The point defect Sc_C in beta-SiC was studied in HSE06 hybrid DFT (remark: a charge may not be stable; not checked against measurements), where its upper limit of the stable charge-state range equals 4 e. The point defect Feᵢ in wurtzite GaN (space group P6₃mc) was studied in HSE06 hybrid DFT (remark: a lower state may be missing; a charge may not be stable; a further charge may be stable; this method missed its lab check), where its upper limit of the stable charge-state range equals 3 e. The point defect Asᵢ in rutile GeO₂ was studied in HSE06 hybrid DFT (remark: a lower state may be missing; the guest may have taken a host atom's site; this method missed its lab check), where its upper limit of the stable charge-state range equals 5 e. Within DD-RSH-CAM, the point defect B_N in wurtzite InN (space group P6₃mc) (remark: this method missed its lab check) is found to have an upper limit of the stable charge-state range of 2 e and a lower end of the stable charge-state range of 0.00 e.